{"formula": "ordered Hg0.25Zn0.75Se", "sg": "Amm2, No. 38", "xc": "DFT-PBEsol", "remark": "without LO-TO splitting", "highest optical phonon frequency at Γ [cm^-1]": 217}
{"formula": "Cs2PbBrI3", "sg": "Immm, No. 71", "xc": "SevenNet-l3i5+D3(BJ) (machine-learned potential)", "remark": "without LO-TO splitting", "highest optical phonon frequency at Γ [cm^-1]": 101}